DFT results

| crystal | case | method | remark | result |
|---|---|---|---|---|
| free-standing HfO2 slab (parent phase: tetragonal P42/nmc, orientation: (100), cation layers: 8) | indexed on a 3.6 × 3.6 × 5.2 Å cell, with 3 H2O taken up on each face per 37 Å² cell | r²SCAN+rVV10 | not checked against measurements; it may have no barrier to the lower form; some molecules are loosely bound and turn easily; sensitive to the arrangement of H; only metastable; the k-mesh can miss a band edge | electron affinity from the bulk CBM, averaged over both surfaces 1.38 eV |
| a free-standing (111) film of 5 cation layers cut from polar orthorhombic (Pca21) ZrO2 | polar axis c, with 4 × (O replaced by NH) on each face per 46 Å² cell | one-shot HSE06 on r²SCAN+rVV10 orbitals and geometries | not checked against measurements; sensitive to the arrangement of H; the k-mesh can miss a band edge | electron affinity from the bulk CBM at the positive polar surface -0.01 eV; electron affinity from the bulk CBM at the negative polar surface 1.26 eV |